Computed values

Task: estimate the HSE06 result for Mn on Al's site in Ca3Al2Si3O12 (Ia-3d).
Answer: (0/+) donor level above the valence band 2.14 eV, (0/+) donor level below the conduction band 4.92 eV, (−/0) acceptor level above the valence band 3.57 eV and (−/0) acceptor level below the conduction band 3.49 eV

Q: What does HSE06 give for a substitutional Mo impurity at the vanadium site (Mo_V) in scheelite VScO₄ (remark: further charges may be stable)?
A: The (0/+) donor level above the valence band is 3.22 eV and the (0/+) donor level below the conduction band is 0.76 eV.